First-principles data

At the DFT-HSE06 level, AlIn₂NaF₆ (Fm3̄m) shows a calculated lowest direct bandgap of 4.13 eV and a bandgap calculated with spin–orbit coupling (SOC) of 4.10 eV.